Computed values

r2SCAN+rVV10//rev-vdW-DF2 gives the reaction CH* → C* + H* on Ru/Si-terminated CsCl-type RuSi(110) (remark: not checked against measurements) a reaction energy at infinite separation of the adsorbed species of 0.34 eV.
rev-vdW-DF2//r2SCAN+rVV10 predicts that the reaction Mo(CO)5* + H2 → Mo(CO)4(H2)* + CO on AlN(0001), with NH2 on three in four of the top Al atoms and NH3 on the rest, carrying the product of Mo(CO)6 → Mo(CO)5* + CO (1.00 nm² cell) (remark: not checked against measurements; the polar slab has an unscreened field) has a reaction energy to the adsorbed products, relative to the separated reactants of 0.98 eV, a reaction energy including product desorption, relative to the separated reactants of 1.15 eV and a ΔE<sub>des</sub> (gaseous product) of 0.16 eV.
HSE06-D3(BJ)//r2SCAN+rVV10 gives the reaction Ru(PhEt)(Et-chd) → Ru(PhEt)* + Et-chd (Ru(PhEt)(Et-chd) = (1-ethyl-1,4-cyclohexadiene)(ethylbenzene)ruthenium) at a full inhibitor layer of (dimethylamino)trimethylsilane (bound by SiMe3(NMe2) + H* → SiC3H9* + C2H7N; 0.7 per nm²) on methyl-functionalized amorphous SiO<sub>2</sub> (model of SiOCH) with 2.8 Si-CH<sub>3</sub>/nm² and 1.4 OH/nm² (simulation cell cross-section 1.45 nm²) (remark: not checked against measurements; one patch of a glass that a learned potential made; the slab may have a lower form) a reaction energy including product desorption, relative to the separated reactants of 3.11 eV.
optB88-vdW//rev-vdW-DF2 gives the IrCl(CO)<sub>2</sub>* fragmentation step giving IrCl(CO)* + CO* on an IrAl(110) slab with an Al/Ir mixed termination (remark: this method puts whole depositions too far uphill) a reaction energy at infinite separation of the adsorbed species of -0.72 eV.
optB88-vdW//rev-vdW-DF2 predicts that loss of a C atom from CCCC* to the Mo(321) surface, leaving CCC* + C* (remark: not checked against measurements) has a reaction energy at infinite separation of the adsorbed species of -0.28 eV.
HSE06-D3(BJ)//r2SCAN+rVV10 predicts that the etch step (*Si)2SiBr2 → the surface without it + SiBr2(g) (SiBr2 leaving; once the site has reacted with 1 HBr) on Si(100)-(2×1), with one Br on each dimer atom (1.18 nm² cell) (remark: r2SCAN+rVV10 missed its lab check on desorption; includes the strain of a crowded layer) has a reaction energy including product desorption of 2.72 eV and an energy to desorb the gaseous product of 0.85 eV.
rev-vdW-DF2 gives the reaction Ti(CH3)2(Cp)* → Ti(CH3)2* + (Cp)* on Si-terminated C49-TiSi2(021) (axes a < c < b) (remark: this method puts whole depositions too far uphill; a bond is so stretched that an adsorbate may be little more than its pieces) a reaction energy at infinite separation of the adsorbed species of 0.39 eV.
optB88-vdW//rev-vdW-DF2 gives bond scission in (CH<sub>3</sub>)<sub>3</sub>CN* giving CH<sub>3</sub>C(CH<sub>2</sub>)(CH<sub>3</sub>)N* + H* on Si-terminated tetragonal MoSi<sub>2</sub>(112) after adsorption of an additional 16.9 Si atoms nm⁻² (cell cross-section 1.24 nm^2) (remark: not checked against measurements; the surface itself rearranges; the layer rearranges into a lower form than its reference; the layer has a lower arrangement that the search missed) a reaction energy at infinite separation of the adsorbed species of -0.71 eV.
r2SCAN+rVV10 predicts that the reaction Mo(CO)6 → Mo(CO)5* + CO at a full inhibitor layer of aniline (bound by aniline + OH* → C6H6N* + H2O; 4.5 per nm²), less one molecule per cell, on amorphous Al2O3 with 7.2 OH per nm² (1.11 nm² cell) (remark: not checked against measurements; one patch of a glass that a learned potential made; the slab has a lower form) has a reaction energy to the adsorbed products, relative to the separated reactants of 1.82 eV and a reaction energy including product desorption, relative to the separated reactants of 1.99 eV.
RPBE//rev-vdW-DF2 predicts that the reaction WOCl4* + Si(CH3)3* → WOCl3* + SiCl(CH3)3* on W(110) (remark: this method puts whole depositions too far uphill) has a reaction energy at infinite separation of the adsorbed species of -0.46 eV.
optB88-vdW//r2SCAN+rVV10 gives the reaction MoCl5 → MoCl4* + Cl* at a full inhibitor layer of butanethiol (bound by BuSH + OH* → C4H9S* + H2O; 4.1 per nm²), less one molecule per cell, on amorphous MoO3 with 4.1 OH per nm² (a model of molybdenum's native oxide) (1.46 nm² cell) (remark: not checked against measurements; a product has no bond to the surface, and might desorb; a surface atom is drawn up, over an unknown barrier; may be too low, as electrons probably enter the slab's coarsely sampled conduction band; one patch of a glass that a learned potential made) a reaction energy to the adsorbed products, relative to the separated reactants of -1.81 eV.
RPBE//rev-vdW-DF2 gives Al–Cl bond scission of AlCl* to Al* + Cl* over Rh(111) (remark: this method puts whole depositions too far uphill) a reaction energy at infinite separation of the adsorbed species of 1.03 eV.
r2SCAN+rVV10//rev-vdW-DF2 gives CH<sub>3</sub>N(CH<sub>3</sub>)CH<sub>2</sub>CHN(CH<sub>2</sub>)CH<sub>3</sub>(a) → CH<sub>3</sub>N(CH<sub>3</sub>)CH<sub>2</sub>CHN(CH)CH<sub>3</sub>(a) + H(a) on CoAl(110)-Al/Co (remark: not checked against measurements; the slab's lower magnetic state isn't used) a reaction energy at infinite separation of the adsorbed species of -0.57 eV.
optB88-vdW//rev-vdW-DF2 predicts that CCHCHCO* → CCHCHC* + O* on Ni(111) (remark: not checked against measurements) has a reaction energy at infinite separation of the adsorbed species of -0.19 eV.
optB88-vdW//rev-vdW-DF2 predicts that the reaction CH3C(CH2)CH2* → tmm* + H* on Si-terminated tetragonal WSi2(112) (tmm: trimethylenemethane) (remark: not checked against measurements) has a reaction energy at infinite separation of the adsorbed species of -0.27 eV.
rev-vdW-DF2//r2SCAN+rVV10 predicts that the reaction C3H9OSi* + H2O → C3H10OSi + OH* at a full inhibitor layer of (dimethylamino)trimethylsilane (bound by SiMe3(NMe2) + H* → SiC3H9* + C2H7N; 3.0 per nm²) on hydroxylated m-ZrO<sub>2</sub>(-111) with 4.5 bridging OH/nm² (simulation cell cross-section 1.33 nm²) (remark: r2SCAN+rVV10 missed its lab check on layers' densities and losses) has a reaction energy to the adsorbed products, relative to the separated reactants of -0.01 eV, a reaction energy including product desorption, relative to the separated reactants of 0.62 eV and a ΔE<sub>des</sub> (gaseous product) of 0.63 eV.
rev-vdW-DF2 predicts that bond cleavage in Mo(NH<sub>3</sub>)Br<sub>4</sub>* yielding Mo(NH<sub>3</sub>)Br<sub>3</sub>* and Br* on the Mo/N-terminated (001) facet of β-phase Mo<sub>2</sub>N (remark: this method puts whole depositions too far uphill) has a reaction energy at infinite separation of the adsorbed species of -0.02 eV.
r2SCAN+rVV10 predicts that the ligand transfer F* + AlH(CH3)2 → H* + AlF(CH3)2, which hands H to a top Hf atom (originally bonded to 5 F and 3 O) on fluorinated monoclinic HfO2(-111), with 18.3 F per nm² (1.31 nm² cell) (remark: not checked against measurements; other bonds change too; the starting site has a lower form; the surface is metastable, as it has a lower form) has a reaction energy at infinite separation of both reactants and products of 0.02 eV, an energy of the adsorbed products relative to the separated reactants, before desorption of -2.43 eV and an energy to desorb the gaseous product of 2.45 eV.
rev-vdW-DF2 predicts that the reaction CH3CO* → CH3* + CO* on Ru(10-15) (remark: not checked against measurements) has a reaction energy at infinite separation of the adsorbed species of -0.70 eV.
RPBE//rev-vdW-DF2 predicts that the reaction COOH* → CO* + OH* on Si-terminated Mo5Si3(110) (remark: not checked against measurements) has a reaction energy at infinite separation of the adsorbed species of -1.07 eV.
rev-vdW-DF2//r2SCAN+rVV10 gives the reaction MoO2(acac)2 → MoO2(acac)* + acac* (MoO2(acac)2 = bis(acetylacetonato)dioxomolybdenum) on amorphous WO3 with 4.1 OH per nm² (a model of tungsten's native oxide) (1.46 nm² cell) (remark: not checked against measurements; one patch of a glass that a learned potential made) a reaction energy to the adsorbed products, relative to the separated reactants of -1.73 eV.
RPBE//rev-vdW-DF2 predicts that the SiH<sub>4</sub>* + F* -> SiH<sub>3</sub>* + HF* step on the Si-terminated Mo<sub>3</sub>Si(110) slab (remark: not checked against measurements) has a reaction energy at infinite separation of the adsorbed species of 1.16 eV.
r2SCAN+rVV10 gives the ligand transfer F* + Al(CH3)3 → CH3* + AlF(CH3)2, which hands CH3 to a top Ga atom (originally bonded to 3 F and 2 O; already with 1 CH3 in place of as many F) on fluorinated beta-Ga<sub>2</sub>O<sub>3</sub>(010), 11.6 F/nm² (1.37 nm^2 surface supercell) (remark: not checked against measurements; the surface is metastable, as it has a lower form) a reaction energy at infinite separation of both reactants and products of 0.54 eV and a ΔE<sub>rxn</sub> (separated reactants → separated products, lowest-energy surface configuration found) of 0.35 eV.
r2SCAN+rVV10 gives the reaction As-As + H2O → As-OH + H-As of one molecule with one As-As bond in amorphous As2Se3 (at one 2.55 Å bond picked as typical, with the attacked As bonded to 2 Se and 1 As, and the leaving As to 2 Se and 1 As at angles of 101° and 103° to the bond) (remark: this method missed its lab check on reaction energies; a learned potential made the glass; the attacked bond doesn't fully break) a Δ<sub>r</sub>E relative to the infinitely separated molecule and glass, negative if exoergic of 1.10 eV.
rev-vdW-DF2 gives the reaction Hdmap* → dmap* + H* on Cu(111) (Hdmap: 1-dimethylamino-2-propanol, dmap: 1-dimethylamino-2-propoxide) (remark: not checked against measurements) a reaction energy at infinite separation of the adsorbed species of -0.29 eV.
RPBE//rev-vdW-DF2 gives the reaction Ti(CH3CH(CH3)OH)(CH3CH(CH3)O)3(NH)* → Ti(CH3CH(CH3)O)3(NH)* + CH3CH(CH3)OH* on N/Ti-terminated TiN(100) (remark: this method puts whole depositions too far uphill) a reaction energy at infinite separation of the adsorbed species of -0.26 eV.
RPBE//rev-vdW-DF2 gives the dissociation of CH<sub>2</sub>NH* into CH<sub>2</sub>N* and H* on N-terminated ε-TaN(10-11) (remark: not checked against measurements) a reaction energy at infinite separation of the adsorbed species of -0.18 eV.
r2SCAN+rVV10//rev-vdW-DF2 gives CHC(C)OH* → CHC(C)O* + H* on Ir(211) (remark: not checked against measurements) a reaction energy at infinite separation of the adsorbed species of -0.11 eV.
RPBE//rev-vdW-DF2 gives the *Al(N(CH3)2)2 + *TiI4 → *Al(N(CH3)2)2I + *TiI3 step over the Al-terminated γ-TiAl (110) facet (remark: this method puts whole depositions too far uphill; may include the slab's own magnetism; an adsorbed state has a lower form, perhaps behind a barrier) a reaction energy at infinite separation of the adsorbed species of -1.05 eV.
optB88-vdW//rev-vdW-DF2 gives the reaction AlH2(Cp)* → AlH2* + (Cp)* on Al-terminated Al3Ta(110) (remark: this method puts whole depositions too far uphill) a reaction energy at infinite separation of the adsorbed species of 0.67 eV.
r2SCAN+rVV10//rev-vdW-DF2 gives the reaction Co(EtCp)* + O* → Co* + cyclo[C(CH2CH3)(O)CHCHCHCH]* on Co(0001) (remark: this method puts whole depositions too far uphill) a reaction energy at infinite separation of the adsorbed species of 0.85 eV.
RPBE//rev-vdW-DF2 gives CH<sub>3</sub>N(a) → CH<sub>2</sub>N(a) + H(a) on HfN(100)-Hf/N (remark: not checked against measurements; the program warned about an electronic state) a reaction energy at infinite separation of the adsorbed species of 0.16 eV.